With DFT-r2SCAN, we obtain for an In atom (neighbours O at 2.05, 2.10, 2.11, 2.13 and 2.14 Å; nearest metal In at 3.19 Å; 3.24 Å from the defect) at interstitial H (charge 0; as H on metal; nearest metals Zn at 1.8 Å, Ga at 3.1 Å, Zn at 3.2 Å, In at 3.2 Å and In at 3.3 Å) in low-density amorphous structure of InGaZnO4 at 5.24 grams per cubic centimetre (remark: a learned potential made the glass; this form is never the stable one in HSE06) a net s spin on the atom (in its PAW sphere) of -0.001 electrons, a net p spin on the atom (in its PAW sphere) of -0.001 electrons and a net d spin on the atom (in its PAW sphere) of 0.000 electrons.